Task: estimate the HSE result for a Ca(Ga)-Mn(Ga) pair in hexagonal GaN (charge +1, spin 1, about Cs symmetry, nucleus: Mn with 4 N at 1.73 to 1.83 Å, part of the defect and with the most spin) (remark: not checked against measurements).
Answer: ⁵⁵Mn quadrupole coupling constant C_Q 17.0 MHz and asymmetry parameter of the electric-field-gradient (EFG) tensor 0.72